First-principles data

GeSi7 in Pm, +4.5% shear strain between [010] and [100]; DFT-LDA; wavenumber of the lowest-lying optical phonon at the Brillouin zone centre (negative if imaginary) 82.29 cm-1
ordered PbSn4Se2.5Te2.5 in Cm, #8; PET-MAD-S 1.6 (machine-learned potential); wavenumber of the lowest-lying optical phonon at the Brillouin zone centre (negative if imaginary) 21.83 cm-1
2H-molybdenum ditelluride, +2% uniaxial strain along [11-20]; r²SCAN+rVV10; wavenumber of the lowest-lying optical phonon at the Brillouin zone centre (negative if imaginary) 22.95 cm-1
GaAlNP in P3m1, #156, +1.6% biaxial strain in the (0001) plane; DFT (PBE); wavenumber of the lowest-lying optical phonon at the Brillouin zone centre (negative if imaginary) 76.63 cm-1
ScAl3C3 in P63/mmc, #194, +1% uniaxial strain along [0001], other dimensions held; DFT (PBEsol); wavenumber of the lowest-lying optical phonon at the Brillouin zone centre (negative if imaginary) 73.77 cm-1
ordered Sn0.5Ge0.5 in C2/m, #12, +4.5% biaxial strain in the (010) plane, other dimensions held; DFT (PBEsol); wavenumber of the lowest-lying optical phonon at the Brillouin zone centre (negative if imaginary) 38.00 cm-1
KAgBr2 in P-3m1, #164, +0.75% biaxial strain in the (0001) plane; DFT (PBEsol); wavenumber of the lowest-lying optical phonon at the Brillouin zone centre (negative if imaginary) 61.02 cm-1; ε∞ (isotropic average) 3.841; orientationally averaged refractive index in the long-wavelength limit 1.960; Δn (ne − no) -0.106
B2 rubidium bromide, +1.5% uniaxial strain along [110]; DFT (PBEsol); wavenumber of the lowest-lying optical phonon at the Brillouin zone centre (negative if imaginary) 68.23 cm-1